Simulation summary

## In2AlNP2 (Imm2), (010) surface, 9.8 Å film
r2SCAN+D3(BJ) results
CBM depth below vacuum: 4.25 eV

## ordered MgS0.5Se0.5 (010) (Pmmn), slab thickness = 16.0 Å
SCAN results
CBM depth below vacuum: 2.68 eV

## Sr2CuP2O8 (001) (C2/m), slab thickness = 12.6 Å
HISS results
remark: not the ground state
CBM depth below vacuum: 3.08 eV

## InGa4As2Sb3 (I-4m2), (100) surface, 6.4 Å film
HISS results
CBM depth below vacuum: 4.54 eV

## Rb2ReI6 (111) (Fm-3m), slab thickness = 6.5 Å
r2SCAN+SOC results
remark: not the ground state
CBM depth below vacuum: 4.29 eV

## Cu2GeS2Te (100) (Imm2), slab thickness = 7.8 Å
HLE16 results
CBM depth below vacuum: 5.70 eV

## PbZnO2 (P4mm), 2D sheet, layer count 1
r2SCAN+rVV10 results
remark: doubtful
CBM depth below vacuum: 3.13 eV

## HgZnS2, (100) film, about 10 Å thick (on the ordered crystal's own axes), with Se for the outermost S
LDA results
CBM depth below vacuum: 4.69 eV